Relaxed structures from a DFT study of these cases:
- Pt on Si's site with added H near the interface of SiO2 on Si(001) (model 3)
- Pt on Si's site near the interface of SiO2 on Si(001) (model 3)

They can include metastable forms and reference structures, such as a clean host or a free molecule. Learned potentials proposed many of the starting structures, and made any amorphous part.

A periodic cell (H6O69PtSi132), relaxed in r2SCAN:
208
Lattice="10.8886 0 0 0 10.8886 0 0.5359 0.1607 30.0152" pbc="T T T"
O 2.847 8.175 0.135
O 8.358 2.69 0.229
Si 4.428 4.096 0.626
Si 1.69 7.088 0.591
Si 3.962 9.298 0.62
Si 1.319 1.259 0.707
Si 9.169 9.079 0.732
Si 7.283 1.551 0.755
Si 9.47 3.758 0.821
Si 7.486 7.354 0.756
Si 2.851 5.398 1.834
Si 5.612 8.189 1.928
Si 2.864 0.012 1.964
Si 5.712 2.754 2.035
Si 8.358 5.497 1.959
Si 0.126 8.192 1.953
Si 8.334 10.828 2.078
Si 0.085 2.601 2.162
Si 4.259 6.74 3.249
Si 4.274 1.363 3.308
Si 1.533 4.068 3.304
Si 1.493 9.544 3.339
Si 7.02 4.133 3.387
Si 9.758 6.768 3.358
Si 6.883 9.543 3.39
Si 9.672 1.243 3.501
Si 2.892 8.128 4.625
Si 2.91 2.721 4.665
Si 8.334 2.708 4.746
Si 0.208 5.412 4.716
Si 5.594 5.439 4.706
Si 8.325 8.144 4.668
Si 5.578 10.906 4.745
Si 0.186 10.827 4.806
Si 6.98 6.787 6.048
Si 4.225 9.491 6.04
Si 1.563 1.363 6.056
Si 6.963 1.354 6.1
Si 4.253 4.065 6.072
Si 9.73 4.052 6.072
Si 1.561 6.786 6.056
Si 9.675 9.466 6.096
Si 0.199 2.697 7.427
Si 5.625 2.722 7.443
Si 2.892 5.422 7.442
Si 8.355 5.422 7.402
Si 0.174 8.118 7.428
Si 5.608 8.138 7.398
Si 2.897 10.875 7.404
Si 8.329 10.852 7.447
Si 4.262 1.343 8.764
Si 9.729 1.33 8.774
Si 1.522 4.062 8.814
Si 7.027 4.065 8.788
Si 4.27 6.782 8.79
Si 9.709 6.755 8.794
Si 1.531 9.519 8.752
Si 6.958 9.463 8.788
Si 2.913 2.697 10.134
Si 8.414 2.709 10.145
Si 5.657 5.416 10.134
Si 2.896 8.182 10.112
Si 11.066 10.845 10.138
Si 5.61 10.86 10.104
Si 11.043 5.415 10.191
Si 8.325 8.085 10.154
Si 7.019 1.309 11.401
Si 1.562 1.314 11.476
Si 4.311 4.05 11.475
Si 1.539 6.833 11.474
Si 4.238 9.545 11.494
Si 9.685 9.467 11.474
Si 9.698 4.074 11.616
Si 6.985 6.715 11.577
Si 5.692 2.608 12.778
Si 3.016 5.545 12.764
Si 5.644 8.207 12.81
Si 8.341 10.85 12.798
Si 0.321 2.724 12.857
Si 10.98 8.087 12.856
Si 2.846 10.844 12.903
Si 8.197 5.255 13.081
Si 4.333 1.297 14.146
Si 9.66 1.418 14.069
Si 1.825 4.119 14.123
Si 4.298 6.937 14.229
Si 1.418 9.472 14.187
Si 6.977 9.514 14.214
Si 9.66 6.705 14.272
Pt 6.489 4.148 14.402
Si 3.931 3.38 15.143
Si 8.269 2.811 15.362
Si 0.307 5.358 15.47
Si 11.002 10.942 15.495
Si 2.812 8.181 15.58
Si 8.307 8.162 15.627
Si 5.624 10.88 15.588
Si 5.928 5.939 15.697
O 1.185 1.103 16.219
Si 10.047 3.719 16.659
Si 7.238 1.229 16.813
Si 1.738 6.527 16.885
Si 4.02 9.705 16.866
Si 9.414 9.839 16.911
Si 3.399 3.914 17.338
O 8.323 0.101 17.358
Si 0.816 2.205 17.372
O 2.859 5.461 17.442
Si 6.868 7.275 17.374
H 3.111 10.694 17.51
O 2.2 2.925 17.882
H 9.598 4.258 17.958
O 6.671 2.065 18.099
O 4.763 3.92 18.228
O 0.983 7.215 18.158
O 9.928 9.045 18.255
Si 5.34 8.678 18.449
O 11.03 1.315 18.557
Si 6.167 3.402 18.855
O 7.349 4.527 18.857
O 9.479 6.459 18.931
Si 10.545 7.693 18.935
Si 7.902 6.048 19.143
O 5.944 9.925 19.34
O 4.72 7.611 19.547
Si 10.827 1.261 20.154
O 5.826 3.036 20.381
O 10.984 8.117 20.434
O 9.246 1.199 20.552
O 0.617 2.594 20.733
O 7.713 6.302 20.747
O 0.616 10.772 20.699
Si 5.599 10.428 20.845
O 4.567 0.776 20.891
O 3.227 2.997 21.014
Si 4.533 7.675 21.163
Si 4.671 2.346 21.273
O 1.545 4.964 21.432
Si 10.873 9.434 21.369
O 3.009 7.257 21.491
O 6.974 10.933 21.504
Si 1.749 3.345 21.594
O 4.905 9.187 21.631
O 9.292 9.704 21.638
Si 8.551 0.256 21.683
O 5.491 6.652 21.959
Si 6.989 6.095 22.185
Si 2.302 6.072 22.336
O 6.977 4.536 22.639
O 5.165 2.556 22.801
O 0.753 9.174 22.758
O 8.783 0.942 23.119
O 1.531 2.815 23.101
O 3.453 5.248 23.123
O 1.325 6.709 23.446
O 7.679 6.952 23.375
Si 6.194 3.502 23.621
H 2.001 3.227 23.834
Si 0.642 8.084 23.944
O 9.994 7.766 24.238
Si 8.081 1.197 24.543
O 7.192 2.549 24.458
O 5.347 4.392 24.677
Si 3.91 5.119 24.658
Si 8.573 7.21 24.701
O 7.167 10.79 24.932
O 2.753 4.178 25.308
O 4.012 6.573 25.337
O 1.339 8.65 25.269
O 8.752 5.806 25.507
O 9.286 1.425 25.594
O 7.938 8.343 25.678
O 5.422 8.819 25.73
H 2.844 10.601 25.84
Si 6.872 9.537 25.928
O 0.754 2.672 26.172
Si 4.52 7.656 26.43
Si 2.14 9.453 26.42
Si 2.038 3.549 26.614
Si 10.154 2.234 26.682
O 9.366 3.619 27.009
Si 8.98 5.197 26.992
O 3.225 8.403 27.055
O 3.125 2.602 27.34
O 5.298 4.139 27.414
O 6.938 10.158 27.428
O 5.374 6.823 27.538
O 1.099 9.99 27.537
O 1.638 4.782 27.568
O 5.389 1.432 27.728
O 10.191 6.036 27.702
O 7.6 5.38 27.803
O 10.362 1.207 27.924
Si 4.581 2.803 28.01
Si 6.019 5.439 28.091
Si 6.167 0.219 28.487
Si 0.594 5.525 28.549
Si 11.033 10.765 28.585
O 9.932 9.722 29.169
O 1.401 6.719 29.278
H 7.738 7.277 29.338
O 5.112 10.185 29.298
O 7.238 0.916 29.468
O 4.436 3.093 29.598
O 10.941 4.435 29.602
H 2.373 2.34 29.709
O 5.784 5.342 29.698
O 0.972 0.302 29.904

A periodic cell (H6O69PtSi132, charge -4), relaxed in r2SCAN:
208
Lattice="10.8886 0 0 0 10.8886 0 0.5359 0.1607 30.0152" pbc="T T T"
O 2.804 8.192 0.128
O 8.319 2.695 0.228
Si 4.395 4.102 0.691
Si 1.658 7.11 0.653
Si 3.918 9.304 0.662
Si 1.304 1.305 0.773
Si 7.251 1.57 0.818
Si 7.461 7.386 0.82
Si 9.132 9.095 0.79
Si 9.425 3.751 0.875
Si 2.808 5.409 1.861
Si 2.833 0.023 1.986
Si 8.338 5.51 1.972
Si 0.076 8.212 1.985
Si 5.565 8.216 1.954
Si 5.683 2.77 2.079
Si 8.29 10.835 2.112
Si 10.913 2.595 2.204
Si 4.224 1.384 3.34
Si 1.483 4.07 3.329
Si 4.209 6.766 3.271
Si 6.99 4.172 3.407
Si 9.713 6.785 3.389
Si 1.451 9.559 3.359
Si 6.83 9.563 3.425
Si 9.604 1.254 3.548
Si 2.845 8.146 4.617
Si 2.85 2.731 4.674
Si 8.276 2.747 4.739
Si 0.158 5.417 4.722
Si 5.543 5.461 4.703
Si 8.274 8.159 4.654
Si 5.518 0.038 4.757
Si 0.134 10.833 4.807
Si 1.516 6.805 6.048
Si 4.16 9.508 6.047
Si 1.497 1.367 6.074
Si 6.9 1.405 6.088
Si 4.193 4.09 6.062
Si 9.674 4.062 6.086
Si 6.93 6.81 6.051
Si 9.616 9.477 6.09
Si 0.133 2.705 7.437
Si 5.542 2.746 7.434
Si 2.845 5.445 7.426
Si 8.293 5.431 7.4
Si 11.009 8.13 7.405
Si 5.548 8.159 7.387
Si 2.827 10.873 7.416
Si 8.275 10.905 7.396
Si 6.898 9.54 8.725
Si 9.642 1.349 8.797
Si 4.176 1.367 8.766
Si 1.485 4.071 8.793
Si 6.934 4.087 8.787
Si 4.21 6.804 8.795
Si 9.661 6.774 8.773
Si 1.46 9.51 8.779
Si 8.276 8.18 10.047
Si 5.527 10.877 10.083
Si 2.858 2.732 10.159
Si 8.275 2.707 10.159
Si 5.584 5.449 10.151
Si 10.992 5.396 10.155
Si 2.825 8.164 10.151
Si 11.005 10.868 10.157
Si 6.858 1.318 11.457
Si 1.481 1.364 11.511
Si 4.293 4.031 11.531
Si 1.505 6.735 11.507
Si 6.958 6.863 11.456
Si 9.622 9.471 11.47
Si 4.16 9.585 11.498
Si 9.582 4.108 11.554
Si 10.945 8.047 12.815
Si 5.562 8.223 12.786
Si 8.219 10.829 12.785
Si 5.702 2.723 12.922
Si 10.993 2.717 12.857
Si 2.955 5.425 12.879
Si 8.135 5.46 12.902
Si 2.835 10.935 12.935
Si 9.525 1.334 14.106
Si 1.409 9.425 14.082
Si 1.564 4.043 14.195
Si 4.338 6.863 14.226
Si 6.882 9.515 14.24
Si 4.274 1.411 14.312
Pt 6.933 4.111 14.337
Si 9.6 6.731 14.268
Si 10.852 10.742 15.364
Si 2.794 8.15 15.486
Si 8.223 2.64 15.601
Si 11.062 5.348 15.563
Si 8.259 8.163 15.618
Si 3.106 2.977 15.689
Si 5.926 5.761 15.65
Si 5.601 10.907 15.68
O 1.055 0.827 16.113
Si 10.062 3.586 16.759
Si 4.304 4.635 16.797
Si 3.995 9.612 16.848
Si 1.797 6.5 16.851
Si 9.401 9.706 16.891
Si 7.316 1.071 17.004
Si 0.848 2.018 17.186
O 2.375 2.587 17.18
Si 6.895 7.185 17.291
O 3.046 5.569 17.374
H 3.099 10.54 17.599
O 8.333 10.773 17.567
O 5.016 3.944 18.119
H 9.801 3.998 18.161
O 1.113 7.099 18.227
O 10.069 8.933 18.194
O 6.784 1.924 18.328
Si 5.376 8.572 18.379
O 0.381 1.268 18.569
Si 6.32 3.378 18.861
O 7.55 4.45 18.928
Si 10.651 7.613 18.923
O 9.568 6.4 18.982
Si 7.971 6.027 19.106
O 5.921 9.877 19.267
O 4.769 7.561 19.566
Si 10.929 1.241 20.125
O 5.833 3.152 20.394
O 11.058 8.092 20.435
O 9.335 1.177 20.498
O 7.718 6.322 20.726
Si 5.627 10.432 20.745
O 0.687 10.76 20.737
O 4.635 0.814 20.827
O 0.647 2.587 20.768
O 3.245 2.99 21.044
Si 4.715 2.377 21.238
Si 4.577 7.696 21.158
Si 10.918 9.411 21.349
O 7.024 10.921 21.388
O 1.58 4.975 21.455
O 3.054 7.276 21.53
Si 8.594 0.243 21.603
Si 1.776 3.353 21.612
O 4.924 9.227 21.595
O 9.332 9.688 21.598
O 5.531 6.712 22.02
Si 7.029 6.128 22.17
Si 2.342 6.084 22.351
O 6.996 4.573 22.66
O 5.202 2.555 22.782
O 0.751 9.16 22.771
O 8.771 0.922 23.059
O 1.549 2.847 23.13
O 3.483 5.252 23.148
O 7.754 6.97 23.363
O 1.356 6.709 23.465
Si 6.215 3.511 23.607
H 2.006 3.277 23.861
Si 0.674 8.085 23.966
O 10.041 7.754 24.321
O 7.228 2.554 24.426
Si 8.108 1.195 24.5
O 5.356 4.361 24.689
Si 3.935 5.119 24.685
Si 8.591 7.219 24.725
O 7.191 10.801 24.935
O 2.757 4.215 25.345
O 4.061 6.578 25.35
O 1.402 8.677 25.261
O 9.337 1.438 25.519
O 8.723 5.816 25.535
O 7.949 8.368 25.679
O 5.438 8.832 25.754
H 2.875 10.613 25.919
Si 6.883 9.564 25.955
O 0.764 2.695 26.174
Si 4.548 7.658 26.461
Si 2.157 9.456 26.465
Si 10.162 2.232 26.661
Si 2.039 3.57 26.653
O 9.35 3.605 26.974
Si 8.973 5.187 27.017
O 3.239 8.389 27.072
O 3.127 2.611 27.351
O 5.288 4.149 27.435
O 6.932 10.194 27.443
O 1.077 9.968 27.544
O 1.625 4.785 27.612
O 5.405 6.824 27.555
O 5.372 1.435 27.747
O 10.194 6.019 27.7
O 7.598 5.351 27.833
O 10.347 1.183 27.875
Si 4.576 2.811 28.05
Si 6.019 5.432 28.145
Si 6.144 0.226 28.539
Si 0.573 5.521 28.61
Si 11.03 10.775 28.61
O 9.934 9.756 29.212
O 1.376 6.72 29.317
O 5.083 10.173 29.307
H 7.684 7.292 29.404
O 7.199 0.938 29.509
O 4.425 3.108 29.62
O 10.887 4.422 29.622
O 5.763 5.338 29.734
H 2.36 2.444 29.826
O 1.016 0.379 29.854

A periodic cell (H6O69PtSi132, charge -3, net moment 1 μB), relaxed in r2SCAN:
208
Lattice="10.8886 0 0 0 10.8886 0 0.5359 0.1607 30.0152" pbc="T T T"
O 2.813 8.173 0.135
O 8.326 2.681 0.233
Si 1.662 7.09 0.636
Si 3.929 9.29 0.649
Si 4.395 4.095 0.668
Si 1.301 1.277 0.751
Si 7.252 1.554 0.798
Si 7.462 7.364 0.799
Si 9.136 9.081 0.767
Si 9.436 3.742 0.857
Si 2.814 5.394 1.86
Si 5.575 8.194 1.949
Si 8.338 5.493 1.97
Si 0.084 8.193 1.975
Si 2.836 10.895 1.981
Si 5.68 2.754 2.064
Si 8.294 10.82 2.102
Si 0.04 2.587 2.192
Si 4.231 1.364 3.335
Si 1.492 4.056 3.33
Si 4.221 6.745 3.27
Si 6.992 4.143 3.401
Si 9.72 6.767 3.384
Si 1.457 9.54 3.355
Si 6.841 9.542 3.42
Si 9.62 1.237 3.532
Si 2.852 8.126 4.628
Si 2.859 2.711 4.685
Si 8.285 2.715 4.748
Si 0.164 5.402 4.731
Si 5.558 5.438 4.71
Si 8.282 8.139 4.672
Si 0.142 10.816 4.811
Si 5.53 10.905 4.762
Si 1.505 1.345 6.082
Si 6.915 1.368 6.105
Si 9.678 4.042 6.089
Si 4.212 4.065 6.071
Si 1.524 6.784 6.062
Si 6.937 6.785 6.064
Si 4.174 9.485 6.056
Si 9.629 9.46 6.104
Si 0.136 2.683 7.447
Si 5.563 2.719 7.449
Si 2.862 5.424 7.44
Si 8.3 5.407 7.418
Si 5.558 8.136 7.41
Si 11.018 8.11 7.43
Si 2.838 10.852 7.429
Si 8.285 10.866 7.436
Si 4.198 1.338 8.775
Si 9.652 1.329 8.818
Si 1.495 4.047 8.79
Si 6.947 4.063 8.809
Si 9.67 6.746 8.793
Si 4.224 6.782 8.819
Si 1.473 9.491 8.795
Si 6.91 9.491 8.771
Si 8.277 8.109 10.11
Si 5.546 10.857 10.11
Si 2.868 2.706 10.151
Si 8.291 2.693 10.188
Si 5.595 5.419 10.179
Si 11.02 5.378 10.16
Si 2.839 8.148 10.173
Si 11.016 10.845 10.173
Si 1.519 1.33 11.508
Si 6.862 1.315 11.485
Si 4.272 4.015 11.535
Si 1.513 6.721 11.523
Si 6.975 6.762 11.548
Si 9.629 9.444 11.481
Si 4.188 9.552 11.522
Si 9.643 4.077 11.567
Si 10.953 8.033 12.829
Si 5.58 8.181 12.816
Si 8.229 10.813 12.784
Si 5.651 2.711 12.93
Si 11.057 2.69 12.851
Si 2.957 5.417 12.895
Si 2.854 10.909 12.947
Si 8.234 5.357 12.992
Si 9.573 1.315 14.067
Si 1.413 9.417 14.091
Si 1.575 4.044 14.218
Si 6.887 9.511 14.239
Si 4.239 1.422 14.323
Si 9.625 6.737 14.303
Si 4.308 6.865 14.253
Pt 6.8 4.158 14.353
Si 8.306 2.731 15.441
Si 10.873 10.743 15.361
Si 2.797 8.173 15.505
Si 11.088 5.371 15.578
Si 8.262 8.18 15.631
Si 5.593 10.92 15.648
Si 3.108 3.002 15.731
Si 5.841 5.796 15.727
O 1.067 0.847 16.096
Si 10.08 3.601 16.732
Si 7.298 1.185 16.878
Si 4.235 4.688 16.877
Si 1.774 6.553 16.877
Si 4.002 9.645 16.854
Si 9.385 9.764 16.881
Si 0.844 2.018 17.189
O 2.371 2.585 17.21
Si 6.891 7.22 17.3
O 8.34 10.912 17.447
O 2.969 5.595 17.467
H 3.103 10.586 17.583
H 9.716 3.991 18.114
O 6.766 2.024 18.199
O 4.967 4.02 18.196
O 1.06 7.223 18.195
O 9.975 9.015 18.238
Si 5.381 8.61 18.389
O 0.348 1.25 18.548
Si 6.305 3.425 18.855
O 7.534 4.495 18.925
Si 10.602 7.689 18.928
O 9.554 6.445 18.969
Si 7.961 6.066 19.114
O 5.935 9.907 19.277
O 4.768 7.59 19.562
Si 10.923 1.26 20.114
O 5.877 3.104 20.385
O 11.029 8.134 20.441
O 9.332 1.208 20.5
O 0.666 2.615 20.71
O 7.722 6.35 20.733
O 0.683 10.791 20.748
O 4.617 0.814 20.842
Si 5.629 10.448 20.761
O 3.267 3.023 21.007
Si 4.722 2.381 21.23
Si 4.578 7.709 21.158
O 1.586 4.994 21.422
Si 10.91 9.447 21.366
O 7.02 10.956 21.398
O 3.052 7.299 21.524
Si 8.59 0.282 21.612
Si 1.79 3.373 21.567
O 4.942 9.233 21.605
O 9.328 9.729 21.625
O 5.522 6.708 22.01
Si 7.023 6.137 22.17
Si 2.336 6.1 22.331
O 6.998 4.579 22.654
O 5.194 2.574 22.777
O 0.753 9.182 22.781
O 8.764 0.97 23.064
O 1.556 2.852 23.081
O 3.471 5.263 23.133
O 1.343 6.716 23.444
O 7.737 6.977 23.37
Si 6.208 3.525 23.604
H 2.018 3.27 23.814
Si 0.669 8.089 23.958
O 10.035 7.761 24.31
O 7.206 2.567 24.444
Si 8.091 1.211 24.503
O 5.351 4.386 24.68
Si 3.922 5.128 24.667
Si 8.589 7.224 24.72
O 7.183 10.804 24.922
O 2.754 4.207 25.326
O 4.035 6.582 25.347
O 1.395 8.658 25.267
O 9.312 1.435 25.538
O 8.728 5.819 25.532
O 7.949 8.369 25.681
O 5.435 8.828 25.74
Si 6.879 9.562 25.936
H 2.858 10.615 25.899
O 0.756 2.685 26.161
Si 4.54 7.66 26.449
Si 2.153 9.454 26.453
Si 2.032 3.563 26.626
Si 10.155 2.231 26.66
O 9.355 3.609 26.985
Si 8.969 5.189 27.01
O 3.243 8.403 27.074
O 3.117 2.608 27.34
O 5.285 4.14 27.426
O 6.927 10.189 27.43
O 5.395 6.821 27.546
O 1.079 9.966 27.544
O 1.618 4.779 27.589
O 5.362 1.428 27.746
O 10.184 6.022 27.711
O 7.592 5.351 27.826
O 10.351 1.186 27.883
Si 4.566 2.806 28.033
Si 6.013 5.429 28.125
Si 6.143 0.219 28.52
Si 0.574 5.512 28.59
Si 11.023 10.765 28.598
O 9.922 9.739 29.194
O 1.382 6.705 29.306
O 5.091 10.164 29.305
H 7.694 7.277 29.382
O 7.204 0.926 29.493
O 4.412 3.103 29.609
O 10.902 4.412 29.614
O 5.758 5.335 29.72
H 2.358 2.391 29.784
O 0.986 0.343 29.874

A periodic cell (H6O69PtSi132, charge -2), relaxed in r2SCAN:
208
Lattice="10.8886 0 0 0 10.8886 0 0.5359 0.1607 30.0152" pbc="T T T"
O 2.813 8.191 0.135
O 8.322 2.702 0.23
Si 4.397 4.11 0.639
Si 1.658 7.102 0.605
Si 3.932 9.313 0.623
Si 1.287 1.29 0.719
Si 9.14 9.102 0.738
Si 7.248 1.564 0.769
Si 9.433 3.773 0.828
Si 7.453 7.383 0.758
Si 2.816 5.41 1.848
Si 5.576 8.208 1.937
Si 2.831 0.033 1.964
Si 5.675 2.768 2.049
Si 8.322 5.52 1.955
Si 0.089 8.207 1.962
Si 8.297 10.843 2.09
Si 0.041 2.618 2.174
Si 4.228 1.382 3.327
Si 1.488 4.084 3.324
Si 4.222 6.761 3.261
Si 1.455 9.565 3.342
Si 6.983 4.162 3.386
Si 9.714 6.787 3.37
Si 6.84 9.563 3.407
Si 9.626 1.264 3.517
Si 2.85 8.15 4.633
Si 2.856 2.733 4.694
Si 8.287 2.743 4.75
Si 0.16 5.431 4.737
Si 5.556 5.456 4.715
Si 8.279 8.161 4.687
Si 5.53 0.037 4.764
Si 0.142 10.842 4.812
Si 1.501 1.368 6.091
Si 6.907 1.404 6.1
Si 4.204 4.09 6.081
Si 9.679 4.07 6.098
Si 1.519 6.812 6.067
Si 6.932 6.803 6.07
Si 4.172 9.51 6.062
Si 9.628 9.491 6.111
Si 8.299 5.433 7.433
Si 11.017 8.139 7.441
Si 5.555 8.156 7.417
Si 2.834 10.877 7.444
Si 8.279 10.909 7.434
Si 0.137 2.709 7.464
Si 5.554 2.744 7.463
Si 2.85 5.449 7.455
Si 4.185 1.366 8.794
Si 9.651 1.353 8.83
Si 1.489 4.073 8.819
Si 6.942 4.087 8.818
Si 4.219 6.804 8.827
Si 9.671 6.777 8.803
Si 1.471 9.516 8.812
Si 6.904 9.538 8.752
Si 8.285 8.182 10.079
Si 5.534 10.875 10.112
Si 2.865 2.734 10.187
Si 8.283 2.712 10.195
Si 5.595 5.449 10.187
Si 11.003 5.401 10.187
Si 2.836 8.166 10.185
Si 11.015 10.873 10.191
Si 6.864 1.317 11.481
Si 1.491 1.368 11.541
Si 1.516 6.738 11.537
Si 6.969 6.864 11.489
Si 9.63 9.475 11.499
Si 4.17 9.585 11.533
Si 4.299 4.031 11.56
Si 9.594 4.113 11.587
Si 10.956 8.051 12.84
Si 5.575 8.224 12.816
Si 8.223 10.832 12.809
Si 5.698 2.709 12.946
Si 11.004 2.721 12.885
Si 2.964 5.426 12.906
Si 8.158 5.474 12.936
Si 2.844 10.938 12.964
Si 9.523 1.344 14.123
Si 1.42 9.427 14.105
Si 1.572 4.048 14.222
Si 4.354 6.856 14.247
Si 4.276 1.412 14.342
Pt 6.926 4.12 14.341
Si 9.617 6.744 14.299
Si 6.892 9.52 14.266
Si 10.862 10.752 15.381
Si 2.809 8.15 15.504
Si 8.223 2.66 15.617
Si 11.073 5.355 15.588
Si 8.277 8.178 15.639
Si 3.111 2.983 15.717
Si 5.941 5.762 15.687
Si 5.604 10.908 15.7
O 1.07 0.86 16.086
Si 10.065 3.597 16.779
Si 4.311 4.636 16.83
Si 1.806 6.51 16.875
Si 3.997 9.618 16.864
Si 9.417 9.722 16.918
Si 7.313 1.083 17.021
Si 0.849 2.019 17.196
O 2.373 2.599 17.2
Si 6.915 7.194 17.306
O 3.058 5.58 17.39
H 3.091 10.549 17.599
O 8.344 10.796 17.566
O 5.02 3.947 18.143
H 9.801 4.007 18.178
O 1.122 7.121 18.237
O 10.071 8.943 18.216
O 6.784 1.931 18.337
Si 5.382 8.578 18.39
O 0.373 1.234 18.548
Si 6.327 3.383 18.886
O 7.557 4.454 18.926
Si 10.659 7.622 18.945
O 9.58 6.404 18.981
Si 7.987 6.027 19.116
O 5.934 9.88 19.267
O 4.776 7.558 19.559
Si 10.934 1.232 20.113
O 5.847 3.153 20.415
O 9.341 1.169 20.483
O 11.062 8.094 20.454
O 0.656 2.591 20.72
O 7.724 6.327 20.725
O 0.699 10.761 20.738
O 4.646 0.813 20.829
Si 5.637 10.431 20.75
O 3.252 2.988 21.037
Si 4.719 2.374 21.247
Si 4.578 7.693 21.154
O 1.581 4.976 21.423
Si 10.931 9.418 21.364
O 7.035 10.914 21.391
O 3.052 7.281 21.515
Si 8.603 0.247 21.6
Si 1.774 3.353 21.582
O 4.932 9.222 21.59
O 9.348 9.697 21.62
O 5.526 6.699 22.009
Si 7.025 6.124 22.163
Si 2.34 6.082 22.325
O 7.005 4.571 22.655
O 5.199 2.554 22.794
O 0.77 9.166 22.784
O 8.775 0.952 23.047
O 1.524 2.85 23.099
O 3.482 5.246 23.12
O 7.741 6.975 23.354
O 1.36 6.698 23.451
Si 6.218 3.515 23.604
H 2.007 3.264 23.822
Si 0.679 8.07 23.956
O 10.044 7.739 24.305
O 7.225 2.563 24.44
Si 8.106 1.204 24.483
O 5.363 4.38 24.682
Si 3.936 5.124 24.652
Si 8.592 7.216 24.702
O 7.195 10.802 24.91
O 2.767 4.209 25.32
O 4.044 6.581 25.332
O 1.389 8.639 25.276
O 9.328 1.428 25.523
O 8.714 5.808 25.516
O 7.956 8.362 25.67
O 5.441 8.832 25.72
Si 6.889 9.558 25.913
H 2.855 10.611 25.878
O 0.762 2.694 26.155
Si 4.549 7.663 26.425
Si 2.16 9.448 26.44
Si 10.161 2.232 26.64
Si 2.041 3.568 26.612
O 9.356 3.605 26.978
Si 8.969 5.184 26.989
O 3.258 8.406 27.066
O 3.119 2.609 27.335
O 5.29 4.147 27.418
O 6.933 10.183 27.413
O 5.409 6.83 27.528
O 1.101 9.967 27.55
O 1.635 4.785 27.583
O 5.373 1.439 27.732
O 10.186 6.024 27.683
O 7.604 5.351 27.83
O 10.359 1.193 27.872
Si 4.57 2.812 28.015
Si 6.021 5.439 28.103
Si 6.153 0.224 28.489
Si 0.578 5.524 28.557
Si 11.026 10.769 28.575
O 9.917 9.743 29.169
O 1.373 6.725 29.284
H 7.699 7.314 29.338
O 5.097 10.18 29.287
O 7.215 0.924 29.472
O 4.415 3.107 29.597
O 10.906 4.435 29.597
H 2.34 2.388 29.732
O 5.758 5.352 29.703
O 0.959 0.34 29.881
